First-principles data

VAl (Cmmm) was studied in r2SCAN meta-GGA, where its states at the Fermi level per eV per atom of its element (V 3d) equals 0.52 and its states at the Fermi level per eV per atom of its element (Al 3p) equals 0.11.

Cu$_2$PdGe (Fmmm) was studied in r2SCAN meta-GGA, where its interband ε2 (3 eV) equals 9.7 and its interband ε2 (5 eV) equals 7.7.